Simulation summary

Cd6MnO8 [Fm-3m] by HSE06 → theoretical energy gap 1.7 eV
double perovskite Ba2InO6Sb by r2SCAN → theoretical energy gap 1.7 eV